RuIrO4 [Cmmm], +2% axial strain in the [010] direction; PBEsol; density of states within about 0.2 eV of the Fermi level: 0.488 states/eV per atom; energy relative to the unstrained cell: 5.257 meV/atom; uniaxial stress, positive in tension: 8.336 GPa